According to MACE-MPA-0 (machine-learned potential), SnHfSr2O6 [C2/m] (under 4.5 GPa) has a mean atomic volume of 13.4 Å^3/atom.
At the PBE level, a two-dimensional crystal of Ga2In2SSe3 (under an in-plane biaxial strain of +4.8%) (remark: doubtful) shows an ionisation energy of 5.85 eV.
According to r2SCAN, RuNi7 [Fm-3m] (remark: doubtful) has a bulk modulus of 220 GPa.
According to PET-MAD-S 1.6 (machine-learned potential), Al2GaInP4 [Cm] has an E_f of -0.58 eV/atom.
At the PBE level, Al4NiPt2Co [Amm2] (+4.5% equibiaxial strain in (001), other strain components zero) shows a D(E) averaged from about 0.2 eV below to about 0.2 eV above E_F of 0.550 states/eV per atom.
According to LAK, VInO3 [R3c] (-3.6% [0001] uniaxial strain, lateral dimensions fixed) has a D(E) averaged from about 0.2 eV below to about 0.2 eV above E_F of 0.131 states/eV per atom, an electron spin polarization in an energy window around E_F of 99.14 % and a maximum local spin moment of 1.822 μB.
According to PBE, NbBiCa2O6 [I4/m] has a computed band gap E_g of 2.10 eV.
At the PBE level, rock-salt CaSe [Fm-3m] (under uniaxial strain of +0.75% in the [110] direction) shows a hole eff. mass (directional harmonic avg.) of 0.407 m_0, a strain energy E_s of 0.239 meV/atom and a uniaxial stress σ (positive in tension) of 0.541 GPa.
At the r2SCAN level, ZrHf3N4 [C2/m] (under uniaxial strain of +3% in the [010] direction) shows a mean atomic volume of 11.8 Å^3/atom.
At the PBEsol level, PdCo2VSi2 [P21/m] shows an average distance from the Pd site to its 5 nearest neighbors of 2.503 Å.
According to PBE, CrTiC2 [P4/mmm] (remark: not the ground state) has a D(E) averaged from about 0.2 eV below to about 0.2 eV above E_F of 0.643 states/eV per atom, a mean Fermi velocity ⟨v_F⟩ of 2.824 10⁵ m/s, an electron spin polarization in an energy window around E_F of 44.88 % and a maximum local spin moment of 1.389 μB.
According to LAK, Zn2Pb2S3Te [P3m1] has a hole eff. mass (directional harmonic avg.) of 0.700 m_0.
At the PBE level, LuScO3 [C2/m] shows an E_f of -3.54 eV/atom.
According to PBE, Ga2InScO6 [R3] has a lowest zone-centre optic mode frequency (negative when imaginary) of 133.1 cm⁻¹, an average electronic part of the relative permittivity of 4.710, a static refractive index n(0) averaged over directions of 2.170 and an optical anisotropy Δn (n_e − n_o) of -0.068.
According to LDA, Sn2VS6 [P-3m1] (under 2 GPa) has a net spin moment of 0.12 Bohr magnetons per atom.
According to PBE0@PBE, a two-dimensional crystal of CaHI (cell parameters taken from CaHBr) has a computed smallest direct gap of 5.685 eV.
As measured, Ni (Fm-3m) has a density of 8.9 g/cm³ (fcc, 298 K) and a = 3.52 Å. At the PBEsol level, fcc Ni shows a calculated density of 9.358 g/cc, an avg. NN distance r_NN of 2.451 Å, a lattice constant a of 3.467 Å and an average distance from the Ni site to its 12 nearest neighbors of 2.451 Å.
According to HSE06@PBE, SnZrHfS6 [P3m1] (+0.75% equibiaxial strain in (0001)) has a computed band gap E_g of 1.76 eV.
According to PET-MAD-S 1.6 (machine-learned potential), RbH [P63/mmc] has a lowest zone-centre optic mode frequency (negative when imaginary) of 52.57 cm⁻¹.
At the PBEsol level, SnTiBiNaO6 [R3] (under uniaxial strain of -2% in the [11-20] direction) shows a mean atomic volume of 12.2 Å^3/atom.
At the PET-OMat-S (machine-learned potential) level, Cr8Ti2ZrHf [P3m1] shows a C44 of 43.71 GPa.
At the GFN1-xTB (tight binding) level, WMo2ReS8 [Pmm2] (remark: doubtful: it relaxed to a cell whose proportions differ from the given one's by over 8%) shows a D(E) averaged from about 0.4 eV below to about 0.4 eV above E_F of 0.215 states/eV per atom, a VRH shear modulus G of 23.00 GPa and a Hill-averaged Young's modulus of 60.41 GPa.
According to r2SCAN, Mg2VMn2O8 [Pmn21] has a maximum local spin moment of 2.940 μB.
According to PET-OMAD-S (machine-learned potential), Cd4S3Te [R-3m] (remark: without LO-TO splitting) has a highest-frequency Γ mode without LO–TO splitting of 249 cm⁻¹.
At the LDA level, CuAgS [Cmcm] (-3.6% equibiaxial strain in (010), other strain components zero) (remark: doubtful: it relaxed to a cell whose proportions differ from the given one's by over 8%) shows a lowest zone-centre optic mode frequency (negative when imaginary) of 36.95 cm⁻¹.
According to PET-OMat-S (machine-learned potential), TaW4Mo3 [Cmmm] has a bulk modulus of 264 GPa.
According to MACE-MPA-0 (machine-learned potential), Ba3Ag2 [R-3] (-1% uniaxial strain along [11-20]) has a strain energy E_s of 0.216 meV/atom and a uniaxial stress σ (positive in tension) of -0.167 GPa.
At the PBEsol level, a two-dimensional crystal of HfSSe shows a lowest zone-centre optic mode frequency (negative when imaginary) of 110.2 cm⁻¹.
At the PBEsol level, Cd3MgZn2O6 [P31m] (+1% uniaxial strain along [11-20], other dimensions held) (remark: without LO-TO splitting) shows a highest-frequency Γ mode without LO–TO splitting of 532 cm⁻¹.
According to r2SCAN, TlZn3PAs2 [P-6m2] has a calculated density of 6.363 g/cc, an avg. NN distance r_NN of 2.505 Å, a lattice constant a of 3.953 Å, a unit cell dimension c of 11.21 Å and an average distance from the Tl site to its 6 nearest neighbors of 3.170 Å.
According to GFN1-xTB (tight binding), Al4GaP5 [Cm] (+2% equibiaxial strain in (001)) has a strain energy E_s of 6.206 meV/atom and a mean in-plane stress (negative in compression) of 2.276 GPa.
According to r2SCAN+rVV10, KFeSe2 [C2/c] (+2% biaxial strain in the (001) plane) has a net spin moment of 0.00 Bohr magnetons per atom.